{"compound": "Ga2Be2O5", "space_group": "C2221", "method": "DFT (r2SCAN)", "magnetization M [μ_B/atom]": 0.00}
{"compound": "CsI2F3", "space_group": "I4/mmm", "method": "r2SCAN+rVV10", "magnetization M [μ_B/atom]": 0.00}
{"compound": "BaCsP", "space_group": "P63/mmc", "method": "r2SCAN+rVV10", "magnetization M [μ_B/atom]": 0.00}
{"compound": "GaSnO4B", "space_group": "Pmc21", "method": "r2SCAN+rVV10", "magnetization M [μ_B/atom]": 0.00}
{"compound": "Sc3AlO", "space_group": "Pm-3m", "method": "r2SCAN+rVV10", "magnetization M [μ_B/atom]": 0.00}
{"compound": "TlGe2SbSe6", "space_group": "P1", "method": "r2SCAN+rVV10", "magnetization M [μ_B/atom]": 0.00}
{"compound": "Ca2Pd4As3", "space_group": "I-4m2", "method": "DFT (r2SCAN)", "magnetization M [μ_B/atom]": 0.00}
{"compound": "In2CdTe3Se", "space_group": "P1", "method": "r2SCAN+rVV10", "magnetization M [μ_B/atom]": 0.00}
{"compound": "Ti4NbC4N", "space_group": "R-3m", "method": "DFT (r2SCAN)", "magnetization M [μ_B/atom]": 0.00}
{"compound": "HfPb3SiS7", "space_group": "P63", "method": "r2SCAN+rVV10", "magnetization M [μ_B/atom]": 0.00}
{"compound": "Ru2TcSc", "space_group": "Fm-3m", "method": "DFT (r2SCAN)", "magnetization M [μ_B/atom]": 0.00}
{"compound": "ZnPbSrI6", "space_group": "P1", "method": "r2SCAN+rVV10", "magnetization M [μ_B/atom]": 0.00}
{"compound": "Nb3K3RbSbO12", "space_group": "R3m", "method": "DFT (r2SCAN)", "magnetization M [μ_B/atom]": 0.00}
{"compound": "half-Heusler NiMgSb", "method": "DFT (PBEsol)", "magnetization M [μ_B/atom]": 0.00}
{"compound": "La3HfBi5", "space_group": "P63/mcm", "method": "r2SCAN+rVV10", "magnetization M [μ_B/atom]": 0.00}
{"compound": "Cs3RbAgI3", "space_group": "R-3m", "method": "r2SCAN+rVV10", "magnetization M [μ_B/atom]": 0.00}